Simulation summary

GGA-PBE gives rhombohedral Al1 Ga1 N1 P1 (space group R3m) (under an applied pressure of 2 GPa) a relative volume change of -1.911 %.

r²SCAN gives KBiO2 (space group R-3m) (at 2.5 GPa) a relative volume change of -3.022 %.

GGA-PBEsol predicts that L11 PtCu (space group R3̄m) (under an applied pressure of 6 GPa) has a relative volume change of -2.432 %.

GGA-PBEsol gives hcp elemental cadmium (under an applied pressure of 1.5 GPa) a relative volume change of -2.491 %.